Calculated properties

At the r²SCAN level, NaMgF3 (Pnma, No. 62) shows a static dielectric constant of 7.

According to r2SCAN and HSE06, Mg2AlCr3S8 (R-3m, No. 166) has a static dielectric constant of 10.

At the r²SCAN level, Mg2ZnO3 (Cmc21, No. 36) shows a static dielectric constant of 7.

At the r²SCAN level, Sn3PS4F3 (R3, No. 146) shows a static dielectric constant of 13.